Computed values

cubic NiYSb (F4̄3m) by DFT (r2SCAN) -> energy of the ZrBeSi-type phase relative to this phase 91 meV/atom